DFT results

Formula  Space group  Functional  Lowest zone-centre optic mode frequency (negative when imaginary) [cm⁻¹]
trigonal Cu3AlNi2  P3m1  PET-OMat-S (machine-learned potential)  66.61